{"formula": "MgIn2TiO6", "sg": "No. 146", "xc": "r2SCAN", "high-frequency dielectric constant": 4.54, "ionic dielectric constant ε_ion": 12.5, "refractive index n": 2.13, "optical anisotropy Δn": 0.087, "reflectivity below the band gap": 0.131, "α_e [Å³ per formula unit]": 14.7}
{"formula": "K2Mn3V2O8(CO3)", "sg": "No. 176", "case": "at 300 K", "xc": "r2SCAN+U", "intragrain lattice thermal conductivity along a for a grain size of 100 nm [W/m·K]": 1.9, "lattice thermal conductivity along the b axis within a single 100 nm grain [W/m·K]": 1.9, "lattice thermal conductivity κ_L of an individual 100 nm crystallite along the c axis [W/m·K]": 2.0}
{"formula": "cubic spinel CdIn2O4", "xc": "r2SCAN", "high-frequency dielectric constant": 4.38, "ionic dielectric constant ε_ion": 5.95, "refractive index n": 2.09, "optical anisotropy Δn": 0.000, "reflectivity below the band gap": 0.125, "α_e [Å³ per formula unit]": 12.3}
{"formula": "Al4B6O15", "sg": "No. 146", "case": "at 600 K", "xc": "r2SCAN", "frequency ω at which the normalized cumulative κ_L of 100 nm grains reaches 50% [cm⁻¹]": 107, "frequency ω at which the normalized cumulative κ_L of 100 nm grains reaches 90% [cm⁻¹]": 280}